First-principles data

Task: estimate the harmonic transition-state theory on RPBE//rev-vdW-DF2 result for H loss from C2H5* to give CH3CH* and H* on the Si-terminated (210) facet of HfSi (axis convention b < c < a).
Answer: log10(k1/s⁻¹), forward step, T = 200 °C 3.8, log10(k1/s⁻¹), forward step, T = 300 °C 5.3, log10(k1/s⁻¹), forward step, T = 400 °C 6.4 and log₁₀(k_−1/s⁻¹), reverse step, per site with θ = 1 for each reacting adsorbate, T = 300 °C 4.3

Task: estimate the r2SCAN + one-dimensional multiphonon theory with HSE06 coupling result for a complex of Li substituting for Ga and Zn substituting for Ga in wurtzite gallium nitride [P63mc] (μ_tot(q = +1) = 2 μB, μ_tot(q = 0) = 1 μB) (remark: the spin is unsure; other routes probably dominate; such values missed their lab check badly, and real capture can be far faster).
Answer: direct multiphonon electron capture cross-section at 300 K, charge state +1 5.3e-24 cm²